{"compound": "ZrPbO₂Se", "space_group": "P4/mmm", "system": "under 5 GPa pressure", "method": "DFT (PBEsol)", "remark": "without LO-TO splitting", "highest-frequency Γ mode without LO–TO splitting [cm-1]": 462}
{"compound": "WCoGe", "space_group": "P-62m", "method": "PET-OMat-S (machine-learned potential)", "remark": "without LO-TO splitting", "highest-frequency Γ mode without LO–TO splitting [cm-1]": 309}
{"compound": "ZnSiN2", "space_group": "R3m", "system": "-2.25% uniaxial strain along [11-20]", "method": "DFT (PBE)", "remark": "without LO-TO splitting", "highest-frequency Γ mode without LO–TO splitting [cm-1]": 993}
{"compound": "tantala", "space_group": "Pmmn", "system": "biaxially strained by +2.25% in the (001) plane", "method": "PET-OMat-S (machine-learned potential)", "remark": "without LO-TO splitting", "highest-frequency Γ mode without LO–TO splitting [cm-1]": 886}